Formula; Symmetry; System; Functional; Remark; Result
isolated Mn⁰–Ba⁰ atom pair; -; lowest electronic state found, positive when Ba carries the partial positive charge; scalar-relativistic r2SCAN; -; "μ at 0.7 Å separation 0.83 D; μ at 0.8 Å separation 1.97 D; μ at 0.9 Å separation 2.15 D; μ at 1 Å separation 1.64 D; μ at 1.1 Å separation 0.88 D; μ at 1.2 Å separation 0.18 D"
pristine amorphous HfO2 surface; -; ligand transfer O* + Hacac → O-H* + acac*, which hands acac to a top Hf atom (originally bonded to 5 O), 1.19 nm² surface cell; r2SCAN+rVV10; one patch of a glass that a learned potential made; "zero-point energy correction to the pre-reaction adsorption energy 0.02 eV; zero-point contribution to the reaction energy, referenced to the separated reactants and taken to the product 0.00 eV"
aqueous equilibrium [GaCl4]⁻ + Cl⁻ ⇌ [GaCl5]²⁻; -; -; ωB97M-V/SMD//B3LYP-D4 with 12 explicit outer waters plus a DLPNO-CCSD(T) correction found without them; "the same calculation in ωB97M-V/SMD missed its lab check; the method's mean absolute error on like measurements is 2.3 log units; a species often fell apart among outer waters"; decadic logarithm of the complexation constant at 25 °C -7.1
InCl(NSi2H6) + Cl⁺ + 2e⁻ channel in the electron ionization of gas-phase InCl2(NSi2H6); -; -; ωB97M-V//ωB97X-D3(BJ); not checked against measurements; thermodynamic threshold (T = 0 K) 16.81 eV
amorphous indium gallium zinc oxide with an atomic ratio of In:Ga:Zn = 5:1:3; -; "O atom (bonded to 2 In and 2 Zn; 2.96 Å from the defect) at an O vacancy (charge 0; the missing O was bonded to 1 Ga and 2 Zn; nearest metals Ga at 1.6 Å, Zn at 1.7 Å, Zn at 1.7 Å, Zn at 3.0 Å and Zn at 3.2 Å)"; LAK on r2SCAN geometries; "such values missed their lab check; a learned potential made the glass"; ¹⁷O QCC (C_Q) 1.59 MHz
Ru(CH3)Cl3* fragmentation step giving RuCl3* + CH3* on an Ru(0001) slab; -; -; harmonic transition-state theory on optB88-vdW//rev-vdW-DF2; "the same calculation in rev-vdW-DF2 missed its lab check on barriers; further bonds break past the saddle"; "log10 of the forward rate constant in s⁻¹ at 200 °C 8.5; log10 of the forward rate constant in s⁻¹ at 300 °C 9.3; log10 of the forward rate constant in s⁻¹ at 400 °C 9.9; log10 of the reverse rate coefficient in s⁻¹ per surface site at 300 °C, for unit coverages of the reacting species 8.9"
amorphous indium gallium zinc oxide with an atomic ratio of In:Ga:Zn = 3:1:1; -; "O atom (bonded to 2 In and 2 Zn; 3.57 Å from the defect) at an O vacancy holding two H (charge 0; as two H on metals; the missing O was bonded to 1 In and 3 Zn; nearest metals Zn at 1.9 Å, Zn at 2.1 Å, In at 2.1 Å, Zn at 2.8 Å and Zn at 3.3 Å)"; HSE06 on r2SCAN geometries; "such values missed their lab check; a learned potential made the glass"; ¹⁷O QCC (C_Q) -1.59 MHz
amorphous Si2N2O with 1.7 NH2, 3.4 OH and 3.4 NH per nm²; -; "etch step (*NH)(*O)SiF2 + H2O(g) → (*NH)SiF2(OH) + *OH (H2O breaking the Si-O back bond; once the site has reacted with 1 HF), at the Si that starts bonded to F at 1.58, F at 1.60, O at 1.62 and N at 1.68 Å, whose 1.62 Å bond breaks, 1.18 nm² cell"; transition-state theory on RPBE//r2SCAN+rVV10; "r2SCAN+rVV10 missed its lab check on barriers; a higher saddle may lie on the way; its edge-sharing tetrahedra may be unusually reactive; one patch of a glass that a learned potential made; one site of one small amorphous model; the surface is metastable, as it has a lower form"; "log10 of the elementary-step rate per free surface site in s⁻¹ from the gas at p = 1 Torr and T = 25 °C -27.2; log10 of the elementary-step rate per free surface site in s⁻¹ from the gas at p = 1 Torr and T = 250 °C -14.9; log10 of the elementary-step rate per free surface site in s⁻¹ from the gas at p = 1 Torr and T = 600 °C -8.2; log10 of the elementary-step rate constant in s⁻¹ from the adsorbed state at T = 25 °C -18.8"
YAl3N4; No. 8; C_N center, ordered alloy, substitution at a 2a site surrounded by 2 aluminum and 2 yttrium atoms, on average 1.99 Å away; DD-RSH-CAM; this charge state isn't settled; "shortest C–N bond length, q = +5 1.17 Å; displacement of C from the lattice site in charge state +5 2.23 Å; shortest C–N bond length, q = +4 1.17 Å; displacement of C from the lattice site in charge state +4 2.41 Å; shortest C–N bond length, q = +3 1.17 Å; displacement of C from the lattice site in charge state +3 2.43 Å"
Cu; Fm-3m; Al-Mn pair (Al on Cu's site and Mn on Cu's site), 108-site supercell, 4.40 Å apart, on lattice sites 4.37 Å apart, sharing 2 host neighbours; r²SCAN; this method missed its lab check on indium's pairs in Cu and Ag; Eb (positive if bound) -0.002 eV
one Zn atom on free-standing monolayer h-BN with a single B vacancy; -; where it lands; r2SCAN+rVV10; this method missed its lab check; distance from the sheet's mid-plane 0.99 Å
the reaction CH3N(C)CH2C(CH2)O* → CH3N(C)CH2C(CH)O* + H* on Ni(111); -; -; optB88-vdW//rev-vdW-DF2; not checked against measurements; reaction energy with each species adsorbed separately 0.08 eV
4H-SiC; -; N_i-H_i pair, 4H polytype, charge 0, Cs symmetry, local vibrational mode: the highest of 8, mainly a stretch of C-H; r²SCAN; -; "H→D isotope shift of the defect's harmonic vibrational frequency -795.7 cm⁻¹; ratio of harmonic wavenumbers before and after replacing the H atom in the defect with deuterium 1.367; Δν_harm (¹²C→¹³C, one C at 1.09 Å from defect H) -7.6 cm⁻¹"
aqueous Si–O cleavage intermediate of Si(OH)3-OSi(OH)3 (cluster model for SiO2) with F⁻ as the attacking species; -; "2 further explicit waters, etchant at 1 mol/L, associative path; at this point: adduct"; ωB97M-V/SMD//B3LYP-D4; -; "Si–O(leaving group) Wiberg bond index 0.56; partial charge on the central Si from IAO population analysis 1.91 e; IAO charge on the leaving O -1.05 e; Wiberg bond index of the newly formed Si–F bond 0.47"
charge-compensated Gd/Ti co-doped polar orthorhombic Hf0.5Zr0.5O2 (Pca2_1) with Gd on 6.25% and Ti on 3.12% of cation sites and vacancies on 1.56% of O sites; -; no applied stress, one quasirandom Zr15Hf14Gd2TiO63 supercell, lowest-energy route found for polarity inversion of 32 f.u., path unconstrained; LDA; not checked against measurements; polarization switching barrier 18.6 meV per formula unit
gas-phase reaction cyclo[C(CH3)CH2CH2CH2CH2CH] → cyclo[C(CH3)CHCH2CH2CHCH] + H2; -; -; ωB97M-V//PBE0-D3(BJ); not checked against measurements; molar reaction enthalpy at 298 K 119.6 kJ/mol
a-SiO2 slab with 4.1 surface OH per nm²; -; "reaction O-H* + MoO2Cl2 → O-MoO2Cl* + HCl at a full inhibitor layer of butyltrihydroxysilane (bound by Si(nBu)(OH)3 + H* → SiC4H11O2* + H2O; 2.8 per nm²), 1.45 nm² supercell"; r2SCAN+rVV10; "an unconfirmed saddle; one patch of a glass that a learned potential made; the slab has a lower form"; "qB(reacting O, TS) from Bader charge analysis -1.44 e; qB(reacting H, TS) from Bader charge analysis 0.50 e; qB(reacting Mo, TS) from Bader charge analysis 2.59 e; qB(reacting Cl, TS) from Bader charge analysis -0.53 e"
reaction Ge(SiH3)⁺(g) → Ge⁺(g) + SiH3(g); -; -; ωB97M-V//ωB97X-D3(BJ); not checked against measurements; dissociation energy at 0 K 2.57 eV
gas-phase ion-pair formation e⁻ + GaCl(OMe) → GaCl⁻ + OCH3⁺ (rearranged) + e⁻; -; -; PBE0-D3(BJ)//ωB97X-D3(BJ); not checked against measurements; thermodynamic threshold (T = 0 K) 8.48 eV
gas-phase reaction Al(CH3CH(CH3)O)Cl2 → Al(CH3CH(CH2)O)Cl + HCl; -; -; ωB97M(2)//PBE0-D3(BJ); not checked against measurements; molar reaction enthalpy at 298 K 242.2 kJ/mol
pristine Mo(110); -; "GaCl3 adsorbed on a full inhibitor layer of butanethiol (bound by BuSH → C4H9S* + ½ H2; 5.9 per nm²), less one molecule per cell,, 1.54 nm² supercell"; r2SCAN+rVV10; -; "closest Ga···H contact, Ga of the molecule to H of an inhibitor 2.10 Å; vertical distance of the precursor's Ga above the undisturbed layer's highest heavy atom 1.7 Å; Q_Bader(adsorbate) -0.08 e"
cubic diamond (C); -; Pd_i center; DD-RSH-CAM; "a lower state may be missing; a further charge may be stable; this method missed its lab check"; "highest stable charge state 2 e; minimum stable charge q_min -2 e"
indium zinc oxide (amorphous, 1 In per 3 Zn); -; In atom (bonded to 6 O at 2.14 to 2.62 Å), undefected host, quenched structure no. 2; r²SCAN; "such values missed their lab check, which had only other elements; a learned potential made the glass"; "nuclear quadrupole interaction constant C_Q(¹¹⁵In) 223 MHz; EFG asymmetry parameter η 0.44"
gas-phase dissociative ionization e⁻ + Sn(OH)(OiPr) → Sn(OiPr) + OH⁺ + 2 e⁻; -; -; CCSD(T)//ωB97X-D3(BJ); not checked against measurements; thermodynamic threshold (T = 0 K) 17.07 eV